| compound | symmetry | theory | remark | bulk over shear modulus | longitudinal sound speed [km/s] | transverse sound speed [km/s] | mean sound speed [km/s] | Debye temperature [K] | minimum lattice thermal conductivity [W/(m K)] |
|---|---|---|---|---|---|---|---|---|---|
| MnAgAuZn intermetallic | F-43m, #216 | r2SCAN | metallic, and in good metals electrons carry most of the heat | 4.35 | 3.69 | 1.55 | 1.75 | 207 | 0.60 |
| Ba₄HfS₆ (barium hafnium sulfide) | R-3c, #167 | r2SCAN+rVV10 | - | 1.67 | 4.28 | 2.47 | 2.74 | 268 | 0.55 |
| La₃MnPd₁₂ intermetallic | P4/mmm, #123 | r2SCAN | metallic, and in good metals electrons carry most of the heat | 2.96 | 4.21 | 2.03 | 2.28 | 261 | 0.68 |
| Rb2SrCr2O8 | R-3m | r2SCAN | - | 2.45 | 4.09 | 2.10 | 2.36 | 279 | 0.73 |
| C₁₂H₂₄CuN₁₀O₈ | P-1, #2 | r2SCAN+rVV10 | - | 3.52 | 4.49 | 2.04 | 2.29 | 331 | 1.1 |
| Mg3Rh3Sn | R-3m | r2SCAN | metallic, and in good metals electrons carry most of the heat | 1.75 | 5.49 | 3.13 | 3.48 | 402 | 0.99 |
| Pd₅ZnAs (palladium zinc arsenide) | P4/mmm, #123 | r2SCAN | metallic, and in good metals electrons carry most of the heat | 2.87 | 4.81 | 2.35 | 2.64 | 316 | 0.86 |
| ZnMn2O4 | Cm | r2SCAN+U | - | 2.91 | 6.89 | 3.35 | 3.76 | 507 | 1.5 |
| Y₃Pd₂Zn₄ intermetallic | C2/m, #12 | r2SCAN | metallic, and in good metals electrons carry most of the heat | 3.33 | 4.03 | 1.86 | 2.10 | 231 | 0.59 |
| PdAl₂Cl₈ (palladium aluminum chloride) | P2₁/c, #14 | r2SCAN+rVV10 | - | 2.27 | 2.63 | 1.38 | 1.55 | 154 | 0.34 |
| Y₂IrPdAl₄ intermetallic | Amm2, #38 | r2SCAN | metallic, and in good metals electrons carry most of the heat | 1.95 | 5.07 | 2.80 | 3.12 | 348 | 0.83 |
| Ba₅Er₈Zn₄O₂₁ (barium erbium zinc oxide) | I4/m, #87 | r2SCAN | - | 2.11 | 5.21 | 2.81 | 3.13 | 389 | 1.0 |
| ZnGa₂Se₂S₂ | C2, #5 | r2SCAN | - | 1.62 | 4.42 | 2.57 | 2.85 | 300 | 0.67 |
| ZnInGa intermetallic | P4/nmm, #129 | r2SCAN | metallic, and in good metals electrons carry most of the heat | 4.45 | 3.20 | 1.33 | 1.50 | 166 | 0.45 |
| CaIrSi₂ (calcium iridium silicide) | Cmcm, #63 | r2SCAN | metallic, and in good metals electrons carry most of the heat | 2.81 | 5.10 | 2.51 | 2.81 | 318 | 0.81 |
| Nd₃Cu₃Sb₄ (neodymium copper antimonide) | I-43d, #220 | r2SCAN | - | 1.49 | 4.33 | 2.58 | 2.85 | 298 | 0.65 |